## VReO6 (space group Pc)
r²SCAN+rVV10 results
bulk modulus: 49 GPa

## full-Heusler Ru2VGa
r2SCAN meta-GGA results
bulk modulus: 261 GPa

## EuCdPb (space group P63mc)
r2SCAN meta-GGA results
bulk modulus: 41 GPa

## MgTi2CrPd2 (space group P4/mmm)
r2SCAN meta-GGA results
bulk modulus: 113 GPa